| Crystal | Case | Method | Remark | Gibbs energy barrier at 25 °C (largest rise from the reactants or any minimum reached first, even off the path) [kJ/mol] | Log10 of the Eyring rate per bond in s⁻¹ (25 °C, 1 mol/L of etchant) |
|---|---|---|---|---|---|
| HF-assisted hydrolysis of the Si–Cl bond in SiCl2(OH)-Cl in aqueous solution | 3 additional explicit water molecules, 1 M etchant, associative mechanism | DLPNO-CCSD(T)/CBS//B3LYP-D4 plus ωB97M-V/SMD solvation | this method missed its lab check | 57.8 | 2.7 |
| Si-N bond-breaking reaction in wet etching of silicon nitride by aqueous F⁻ (cluster model Si(OH)F2-NHSiH3) | 3 additional explicit water molecules, 1 M etchant, associative mechanism | ωB97M-V/C-PCM//B3LYP-D4 | this method missed its lab check; ωB97M-V's Si-N barriers are far below those from measured etch rates | 61.0 | 2.1 |